Calculated properties

Within ωB97M-V/SMD//B3LYP-D4, the Si-Br cleavage reaction between the HF2⁻ anion and halogen-etched silicon in aqueous media (cluster model: Si(SiH3)3-Br) (extra explicit waters: 3, etchant: 1 M, mechanism: associative) (remark: this method missed its lab check) is found to have an electronic energy change on forming the intermediate adduct from the isolated reactants of -84.9 kJ mol⁻¹ and an electronic energy of the post-reaction complex with respect to the separated reactants of -98.4 kJ mol⁻¹.

Within ωB97M-V/SMD//B3LYP-D4, the aqueous cleavage of the Si-Si bond of SiH-Si at a corner of a ten-atom cage cut from silicon and capped with H, as on a (111) face (a cluster model of silicon) by HF (extra explicit waters: 3, etchant: 1 M, mechanism: associative) (remark: this method missed its lab check; a structure keeps a stray imaginary mode) is found to have an electronic energy change on forming the intermediate adduct from the isolated reactants of 32.2 kJ mol⁻¹.